Calculated properties

(001)Si/SiO<sub>2</sub> structure (model no. 3), Si atom (bonded to 2 O at 1.63 to 1.64 Å and 2 Si at 2.28 to 2.33 Å; 1.8 Å from the defect's centre; 0.8 Å into the Si from the interface) at a regular Si-Si bond with added H (charge +1; 1.1 Å into the Si from the interface) in a stack by r2SCAN ΔSCF on HSE06 geometries (remark: atoms' shifts narrowly missed their lab check; one small model of the interface; the named bond stays whole, and another breaks; the frozen core made Si's shifts 12% too large in test molecules) → defect-induced shift in the Si 2p binding energy of the same atom 0.47 eV
cubic Cu in Fm-3m, [011] step on the (100) surface, obtained from the unreconstructed stepped (7 -1 1) surface with single-layer steps and 8.8 Å terraces by LDA on rescaled PBEsol geometries (remark: rough, as it depends on the slab's thickness; such dipoles came out smaller than the few measured ones) → electric dipole moment of one repeat length of step (positive for work function change ΔΦ < 0) 0.039 D
t-HfO<sub>2</sub> (100) slab in vacuum (P42/nmc, 6 cation layers), indexing cell: 3.6 × 3.6 × 5.2 Å, adsorbates: none by r2SCAN+rVV10 (remark: not checked against measurements) → energy of the parent bulk crystal relative to the bulk monoclinic (P21/c) phase 127.8 meV per cation
Ru(EtCp)2 adsorbed on hydroxylated anatase TiO2(001), with 4.7 terminal OH per nm², coverage 0.78 per nm², intact by HSE06-D3//r2SCAN+rVV10 (remark: not checked against measurements; the real surface's reconstruction is left out) → binding energy to the surface (negative if bound) -1.23 eV
amorphous InGaZnO<sub>4</sub>, O atom (bonded to 2 In and 1 Ga; 2.93 Å from the defect) at an O vacancy (charge 0; the missing O was bonded to 3 In and 1 Zn; nearest metals In at 1.3 Å, In at 2.1 Å, Zn at 2.2 Å, In at 2.9 Å and Ga at 3.0 Å) by HSE06 on r2SCAN geometries (remark: such values missed their lab check; a learned potential made the glass) → electric quadrupole coupling constant C_Q of the O-17 nucleus 5.41 MHz
cubic InP in F-43m, point defect Ni<sub>i</sub>, neutral defects at 1e20 cm⁻³ by PBEsol (partly with r2SCAN force constants) + T-matrix and Boltzmann transport (remark: the same calculation in r2SCAN missed its lab check) → κ<sub>lat</sub> at room temperature with defect-induced IFC changes alone (defect mass set to zero) 24.7 W/mK
an adlayer of atomic O on Al/Sc-terminated Al3Sc(111), 1.16 nm² cell by rev-vdW-DF2 (remark: not checked against measurements; may be far too high, as forms that rebuild the surface were set aside) → average formation energy per adsorbate at a coverage of 14.6 nm⁻², relative to gas-phase O<sub>2</sub> -4.77 eV
an extra Co atom in amorphous SiOCN with 11% H, charge +1, mean over cells by r²SCAN (remark: the glass is a bond-switching model) → atoms-in-molecules charge of Co at the migration TS 0.77 e, total magnetic moment at the transition state of migration 2 Bohr magnetons, closest-atom distance from Co in the transition-state configuration for migration 1.99 Å, strain energy of the glass at the transition state of migration 0.55 eV
monoclinic ordered Hf<sub>0.5</sub>Zr<sub>0.5</sub>O<sub>2</sub> in Pc, N<sub>O</sub>-v<sub>O</sub> associate, polar orthorhombic phase, Hf and Zr in alternate (001) planes, charge +3, on the O site with 2 Hf at 2.04 to 2.14 Å and 1 Zr at 2.17 Å and the O site with 2 Zr at 2.03 to 2.16 Å and 1 Hf at 2.13 Å, atom: N with 1 O at 1.51 Å, 2 Hf at 2.17 to 2.34 Å and 1 Zr at 2.19 Å, part of the defect by PBEsol ΔSCF on r2SCAN geometries (remark: such values missed their lab check) → N 1s binding energy minus that of nitrogen substituting for oxygen in charge state -1 3.27 eV
the aqueous cleavage of the Ga-N bond of Ga(OH)2(H2O)-NHGa(OH)2(H2O) (a cluster model of GaN) by HF2⁻, 3 further explicit waters, etchant at 1 mol/L, a path on which the metal first binds the new group by ωB97M-V/SMD//B3LYP-D4 (remark: this method missed its lab check; includes the metal's uptake of water; the metal may hold too few waters; forms with a further bridge, which can be much lower, were left out) → reactant-complex free energy at 25 °C, referenced to the free reactants -5.1 kJ/mol, ΔG‡(TS1) vs. separated reactants (Ga–F formation, 25 °C) 12.2 kJ/mol, Gibbs free energy at 25 °C of intermediate Int1 (after the metal binds a new ligand other than water, before bond cleavage) referenced to the infinitely separated reactants -15.3 kJ/mol, Gibbs free energy change from the free reactants to the second transition state (formation of the Ga–F bond and 2 hydrogen transfers) at 25 °C -5.8 kJ/mol, relative Gibbs energy ΔG of INT2 (bond uncleaved, incoming non-water group bound to the metal, 25 °C, separated reactants as zero) -42.5 kJ/mol, ΔG(separated reactants → Ga-N cleavage TS3) at 25 °C 20.2 kJ/mol
the reaction cyclo[CH2CH2CH2CH2CH]* → cyclo[CH2CH2CH2CHCH]* + H* on Rh(111) by optB88-vdW//rev-vdW-DF2 (remark: not checked against measurements) → reaction energy for separately adsorbed reactants and products -0.41 eV
reaction Ti(Cp)* → Ti* + (Cp)* on Si-terminated C54-TiSi2(111) by r2SCAN+rVV10//rev-vdW-DF2 (remark: this method puts whole depositions too far uphill; the surface itself rearranges) → reaction energy for separately adsorbed reactants and products 1.98 eV
cubic Hf<sub>3</sub>Au<sub>2</sub>Al in Fd-3m, cell and coordinates from the r²SCAN meta-GGA by r2SCAN + Boltzmann transport with a constant mean free path (remark: this method missed its lab check; the bands' parts of the mean Hall coefficient nearly cancel, so unequal scattering could change even its sign) → low-field Hall coefficient R<sub>0</sub> at T = 295 K 2.79 ×10⁻¹⁰ m³/C
gaseous Zn(CH2Ph)Cl, name: (benzyl)chlorozinc by B2GP-PLYP-D3(BJ)//ωB97X-D3(BJ) → vertical ionization energy 8.53 eV
clean monoclinic ZrO<sub>2</sub>(-111), ordered monolayer of the carboxylic acid C7H6O2 (R-COOH → RCOO* + H*, R = phenyl, H* on a surface anion), 2-molecule cell, 4.51 molecules/nm² by BEEF-vdW on rev-vdW-DF2 geometries (remark: not checked against measurements) → grafting energy per molecule from the vapour onto the ungrafted surface (favourable when negative) -1.79 eV
aqueous cleavage of the Si-O bond of SiF2-O in the ring SiF2O(SiH2O)4 (a cluster model of SiO2) by HF2⁻, with 3 extra explicit water molecules and 1 M etchant, via an associative route by r2SCAN-D4/SMD//B3LYP-D4 (remark: this method missed its lab check; the change with temperature is unreliable) → log10 of the Eyring rate constant per bond (s⁻¹) at 80 °C and 1 M etchant 7.9
Ca-doped orthorhombic Pbcn HfO<sub>2</sub> with 3.12% of cation sites doped and charge-compensating O vacancies on 1.56% of O sites, ε<sub>xx</sub> = ε<sub>yy</sub> = -3% referred to the polar phase's (001) plane, this phase's own lowest-energy orientation, one SQS realization, Hf<sub>31</sub>CaO<sub>63</sub> by r2SCAN+rVV10 → cell volume per cation 35.72 Å^3, in-plane film stress, averaged over the two in-plane directions (tensile > 0) -6.6 GPa
single Ru-for-Nb substitution in the uppermost atomic plane of Nb(110) by BEEF-vdW on rescaled rev-vdW-DF2 geometries (remark: the same calculation in rev-vdW-DF2 missed its lab check on pure metals) → substitution energy of Ru for Nb relative to bulk Ru and bulk Nb -0.75 eV, E<sub>segr</sub> from a like site at 4.6 Å depth to this site (negative if exothermic) 0.31 eV
Zn adatom on a free-standing 1H-WSe<sub>2</sub> monolayer containing a single top-layer Se vacancy by rev-vdW-DF2 on r2SCAN+rVV10 geometries (remark: not checked against measurements; a trap on the path costs more to leave) → permeation barrier through the sheet from the upper side, relative to the adsorption site where the atom lands 4.01 eV, penetration barrier from below, relative to the landing site 3.92 eV
gas-phase ion-pair formation e⁻ + MoO2(OEt) → MoO2⁻ + OEt⁺ (rearranged) + e⁻ by PBE0-D3(BJ)//ωB97X-D3(BJ) (remark: not checked against measurements) → E<sub>th</sub> (thermochemical, 0 K) 8.65 eV
trimethylsilylated amorphous SiO<sub>2</sub> (2.1 OSi(CH3)3 nm⁻², 2.1 OH nm⁻²), etch step (*O)3Si(OSi(CH3)3) + HF(g) → (*O)3SiF + Si(CH3)3(OH)(g) (HF replacing OSi(CH3)3), Si site with initial Si-O bond lengths of 1.59, 1.61, 1.65 and 1.65 Å, cleavage of the 1.59 Å bond, 1.45 nm² surface cell by HSE06-D3(BJ)//r2SCAN+rVV10 with a CCSD(T) cluster correction (remark: r2SCAN+rVV10 missed its lab check on barriers; one patch of a glass that a learned potential made; one site of one small amorphous model) → activation energy E<sub>a</sub> with respect to the adsorbed reactant state 1.29 eV, E(TS) − E(separated reactants) 0.90 eV, backward barrier from the surface-bound products 1.25 eV
an extra Zn atom in hydrogenated amorphous silicon carbonitride (SiCN:H) with 21% H, charge +2, Fermi level at mid-gap, mean over cells' lowest sites by r2SCAN+rVV10 on r2SCAN geometries (remark: not checked against measurements; the glass is a bond-switching model; the guest binds to a flaw of the glass in some cells; the glass settled further in some cells) → heat of solution relative to bulk Zn 1.72 eV, formation energy with μ_Zn set to the energy of an isolated Zn atom 0.04 eV
NH<sub>2</sub>/NH-terminated amorphous Si<sub>3</sub>N<sub>4</sub> (4.3 NH<sub>2</sub>/nm², 4.3 NH/nm²), reaction [C5H9O2]* + Ru(tmm)(CO)3 → [C5H9O2]Ru(tmm)(CO)2* + CO (Ru(tmm)(CO)3 = tricarbonyl(trimethylenemethane)ruthenium) at a full inhibitor layer of pivalic acid (bound by tBuCOOH + NH2* → C5H9O2* + NH3; 3.4 per nm²), less one molecule per cell,, 1.16 nm² supercell by optB88-vdW//r2SCAN+rVV10 (remark: not checked against measurements; its edge-sharing tetrahedra may be unusually reactive; one patch of a glass that a learned potential made; the slab has a lower form) → apparent barrier (transition state vs. separated reactants) 0.86 eV, reaction barrier from the adsorbed state 1.83 eV, reaction energy before product desorption, relative to the separated reactants 0.65 eV, energy of the separated products relative to the separated reactants 0.67 eV
SiCl<sub>2</sub> on the bare CoSi<sub>2</sub>(111) surface, terminated by a complete Si-Co-Si trilayer, molecular adsorption, coverage 0.91 nm⁻² by vdW-DF2 (remark: not checked against measurements) → binding energy to the surface (negative if bound) -1.52 eV